With VASP (PBEsol, Makov-Payne), we obtain for fourfold vacancy beside Ti in HfO2 at Δμ(O) = −1.8 eV a trap depth of the first electron of 1.70 eV, a photoionization energy of the first trapped electron of 2.70 eV and a U_eff of 0.286 eV.